Calculated properties

According to r2SCAN+rVV10, CuZn2GaTe4 (Pmn2_1, no. 31) has a density of 5.84 g/cm³, an energy above competing phases of 12 meV/atom and a cohesive energy of 2.98 eV/atom.